aluminum (100) surface, bare before adsorption, with 0.8 × 10¹⁴ N atoms/cm² adsorbed, cell area 1.27 nm²; r2SCAN+rVV10 (remark: a rebuilt layer, which a real surface needn't reach; from a provisional projection); mean ICOHP of the intact back bonds to Al before the modification (surface Al bonded to 1 N of the added atoms): -1.78 eV; mean ICOHP of the intact back bonds to Al after the modification (surface Al bonded to 1 N of the added atoms): -1.55 eV